| Formula | Space group | System | Method | D(E) averaged from about 0.2 eV below to about 0.2 eV above EF [states/eV per atom] | Spin polarisation of the electronic states near the Fermi level [%] | Maximum site-projected spin moment [μ_B] |
|---|---|---|---|---|---|---|
| FeCo3Pd3 | Imm2 | (010) surface, 7.1 Å film | DFT-r2SCAN | 0.751 | -65.87 | 3.265 |